| crystal | system | method | remark | result |
|---|---|---|---|---|
| NH2 adsorbed on α-quartz SiO2(0001) with 9.7 geminal silanols per nm² | coverage 0.70 per nm², intact | r²SCAN+rVV10 | - | adsorption-induced deformation energy of the surface 0.24 eV; E_def(adsorbate) 0.00 eV; interaction energy (E_int) of the distorted fragments, adsorbate and surface -0.68 eV; non-local van der Waals contribution to the adsorption energy -0.08 eV; ΔE_ZPE on adsorption 0.10 eV; highest harmonic wavenumber of the adsorbate 3511 1/cm |
| SiF4 adsorbed on amorphous Al2O3 with 7.2 F per nm² | molecular adsorption, coverage 0.90 nm⁻² | r²SCAN+rVV10 | one small patch, and a learned potential made the glass; the surface is metastable, as it has a lower form; at best metastable, as a reacted form is lower in r2SCAN+rVV10; a bond of the surface opens | adsorption-induced deformation energy of the surface 6.55 eV; E_def(adsorbate) 5.38 eV; interaction energy (E_int) of the distorted fragments, adsorbate and surface -13.05 eV; non-local van der Waals contribution to the adsorption energy -0.26 eV; ΔE_ZPE on adsorption 0.05 eV; highest harmonic wavenumber of the adsorbate 1138 1/cm |
| Hf(NMe2)4 adsorbed on chlorinated monoclinic HfO2(-111), with 2.3 terminal Cl and 6.9 bridging Cl per nm² | molecular adsorption, coverage 0.76 nm⁻² | r²SCAN+rVV10 | - | adsorption-induced deformation energy of the surface 0.01 eV; E_def(adsorbate) 0.05 eV; interaction energy (E_int) of the distorted fragments, adsorbate and surface -0.76 eV; non-local van der Waals contribution to the adsorption energy -0.61 eV |
| ClF3 on mono-H-terminated Ge(100)-(2×1), both dimer atoms carrying one H each | molecular adsorption, coverage 0.78 nm⁻² | r²SCAN+rVV10 | at best metastable, as a reacted form is lower in r2SCAN+rVV10 | adsorption-induced deformation energy of the surface 0.19 eV; E_def(adsorbate) 0.42 eV; interaction energy (E_int) of the distorted fragments, adsorbate and surface -1.16 eV; non-local van der Waals contribution to the adsorption energy -0.19 eV; ΔE_ZPE on adsorption -0.01 eV; highest harmonic wavenumber of the adsorbate 610 1/cm |
| HCHO adsorbed at the bare (100) facet of TiN | molecular adsorption, coverage 0.86 nm⁻² | r²SCAN+rVV10 | - | adsorption-induced deformation energy of the surface 1.26 eV; E_def(adsorbate) 2.40 eV; interaction energy (E_int) of the distorted fragments, adsorbate and surface -5.33 eV; non-local van der Waals contribution to the adsorption energy -0.18 eV; ΔE_ZPE on adsorption 0.06 eV; highest harmonic wavenumber of the adsorbate 2972 1/cm |
| SiF4 on Mo(110) precovered with 0.5 ML O in threefold hollow sites, (2×1) cell | molecular adsorption, coverage 0.89 nm⁻² | r²SCAN+rVV10 | partly dissociated, with a bond stretched by over 18%; at best metastable, as a reacted form is lower in r2SCAN+rVV10 | adsorption-induced deformation energy of the surface 0.33 eV; E_def(adsorbate) 3.42 eV; interaction energy (E_int) of the distorted fragments, adsorbate and surface -4.19 eV; non-local van der Waals contribution to the adsorption energy -0.32 eV; ΔE_ZPE on adsorption 0.01 eV; highest harmonic wavenumber of the adsorbate 1001 1/cm |
| NEt3 adsorbed on β-Si3N4(0001) with 6.0 NH2 and 6.0 NH per nm² | molecular adsorption, coverage 0.67 nm⁻² | r²SCAN+rVV10 | - | adsorption-induced deformation energy of the surface 0.01 eV; E_def(adsorbate) 0.02 eV; interaction energy (E_int) of the distorted fragments, adsorbate and surface -0.60 eV; non-local van der Waals contribution to the adsorption energy -0.37 eV |
| InMe3 adsorbed on bare β-Mo2N(001) | molecular adsorption, coverage 0.69 nm⁻² | r²SCAN+rVV10 | the surface is metastable, as it has a lower form; at best metastable, as a reacted form is lower in r2SCAN+rVV10 | adsorption-induced deformation energy of the surface 0.25 eV; E_def(adsorbate) 1.78 eV; interaction energy (E_int) of the distorted fragments, adsorbate and surface -4.54 eV; non-local van der Waals contribution to the adsorption energy -0.67 eV |
| SiH3 on mono-Cl-terminated Si(100)-(2×1), both dimer atoms carrying one Cl each | molecular adsorption, coverage 0.85 nm⁻² | r²SCAN+rVV10 | a self-trapped state could be lower; the gap nearly closes, so it's sensitive to the cell and method; at best metastable, as a reacted form is lower in r2SCAN+rVV10 | adsorption-induced deformation energy of the surface 0.51 eV; E_def(adsorbate) 0.18 eV; interaction energy (E_int) of the distorted fragments, adsorbate and surface -1.16 eV; non-local van der Waals contribution to the adsorption energy -0.26 eV; ΔE_ZPE on adsorption 0.15 eV; highest harmonic wavenumber of the adsorbate 2308 1/cm |
| EtSH adsorbed on hydroxylated anatase TiO2(001), with 4.7 terminal OH per nm² | coverage 0.78 per nm², intact | r²SCAN+rVV10 | the real surface's reconstruction is left out | adsorption-induced deformation energy of the surface 0.33 eV; E_def(adsorbate) 0.04 eV; interaction energy (E_int) of the distorted fragments, adsorbate and surface -1.05 eV; non-local van der Waals contribution to the adsorption energy -0.30 eV |
| In(NMe2)3 adsorbed on bare wurtzite ZnO(10-10) | molecular adsorption, coverage 0.54 nm⁻² | r²SCAN+rVV10 | - | adsorption-induced deformation energy of the surface 1.75 eV; E_def(adsorbate) 1.88 eV; interaction energy (E_int) of the distorted fragments, adsorbate and surface -8.13 eV; non-local van der Waals contribution to the adsorption energy -0.91 eV |
| WCl5 adsorbed on hydroxylated monoclinic ZrO2(-111), with 4.5 bridging OH per nm² | coverage 0.75 per nm², intact | r²SCAN+rVV10 | a bond of the surface opens | adsorption-induced deformation energy of the surface 3.18 eV; E_def(adsorbate) 1.52 eV; interaction energy (E_int) of the distorted fragments, adsorbate and surface -8.08 eV; non-local van der Waals contribution to the adsorption energy -0.64 eV; ΔE_ZPE on adsorption 0.02 eV; highest harmonic wavenumber of the adsorbate 379 1/cm |
| Hf(OiPr)4 adsorbed on Ru(0001), with a quarter layer of O in hcp hollows (2×2) | molecular adsorption, coverage 0.57 nm⁻² | r²SCAN+rVV10 | - | adsorption-induced deformation energy of the surface 0.40 eV; E_def(adsorbate) 1.94 eV; interaction energy (E_int) of the distorted fragments, adsorbate and surface -5.66 eV; non-local van der Waals contribution to the adsorption energy -1.58 eV |
| SiMe2(NMe2)2 adsorbed on AlN(0001), with NH2 on three in four of the top Al atoms and NH3 on the rest | molecular adsorption, coverage 1.00 nm⁻² | r²SCAN+rVV10 | the slab has an unscreened polarization field | adsorption-induced deformation energy of the surface 0.03 eV; E_def(adsorbate) 0.10 eV; interaction energy (E_int) of the distorted fragments, adsorbate and surface -0.72 eV; non-local van der Waals contribution to the adsorption energy -0.46 eV |
| HfCl4 on GaN(10-10) with full NH2 coverage of the top Ga atoms and full H coverage of the top N atoms (one per atom) | molecular adsorption, coverage 1.01 nm⁻² | r²SCAN+rVV10 | - | adsorption-induced deformation energy of the surface 1.11 eV; E_def(adsorbate) 1.11 eV; interaction energy (E_int) of the distorted fragments, adsorbate and surface -4.69 eV; non-local van der Waals contribution to the adsorption energy -0.52 eV; ΔE_ZPE on adsorption 0.02 eV; highest harmonic wavenumber of the adsorbate 350 1/cm |